DFT results

CrPCl in P3m1 by HSE06 hybrid DFT -> computed band gap 1.2 eV